V2WMoTe8 in Pmm2, Se substituting for Te (next to 2 Mo and 1 V), 1 in 16; HSEsol (remark: doubtful: the k-mesh, or the interpolation on it, may be too coarse); total spin moment per cell 3.744 μB; largest single-site spin moment (m_max) 1.715 μB
CdIn2O4 in I41/amd, Ag substituting for Cd, 1 in 4; HSE06 hybrid DFT; total spin moment per cell 1 μB